{"formula": "cyclo-C(CHC)CHCHCHCH adsorption structure on Rh(111)", "xc": "optB88-vdW//rev-vdW-DF2", "remark": "the same calculation in rev-vdW-DF2 missed its lab check", "ΔEf [CH4(g)/H2(g) reference] [eV]": 6.22}
{"formula": "AlH(N(CH3)3)(ads) on Ru(0001)", "xc": "r²SCAN+rVV10//rev-vdW-DF2", "remark": "the same calculation in rev-vdW-DF2 missed its lab check", "E_f (vs. Al(s), CH4(g), NH3(g), H2(g)) [eV]": -0.39}
{"formula": "a-In-Zn-O (In:Zn = 2:1) containing an H_i defect", "case": "mean over sites, Fermi level at the conduction band minimum, against ½H2", "xc": "DD-PBE0", "remark": "a learned potential made the glass; not checked against measurements; some of its traps are shallow in r2SCAN, and may ionise in a larger cell", "ΔEf (charge -1) [eV]": 0.52, "defect formation energy ΔEf(q = -1) with q = -1 limited to hydride geometries [eV]": 1.10}
{"formula": "Cl_O defect in a-In-Zn-O (In/Zn = 1/3)", "case": "at an O site originally bonded to In at 2.08 Å, In at 2.11 Å, Zn at 2.15 Å, In at 2.35 Å, Fermi level at the conduction band minimum, against ½Cl2 and ½O2", "xc": "HSE06 (relaxed in HSE06)", "remark": "a learned potential made the glass; not checked against measurements; one site in one model", "ΔEf (charge +1) [eV]": 1.47}